Computed values

r²SCAN+rVV10 predicts that the etch step (*O)SiF3 + COF2(g) → *OCOF + SiF4(g) (COF2 breaking the last Si-O back bond; once the site has reacted with 1 HF) on α-quartz SiO2(0001) with 9.7 geminal silanols per nm² (1.44 nm² cell) (remark: not checked against measurements) has an energy change on adsorption of the intact reactant (negative if bound) of -0.31 eV, an overall reaction energy (isolated reactants to isolated products) of -0.30 eV and an E(adsorbed products) − E(separated reactants) of -0.24 eV.